First-principles data

According to r2SCAN+rVV10, one N2 molecule on free-standing monolayer h-BN with a divacancy (in its physisorption well) (remark: the molecule can also react with the sheet) has a r_NN of the molecule of 1.099 Å, a largest shift in position of a sheet atom of 0.04 Å and a net magnetic moment of 0.00 μ_B.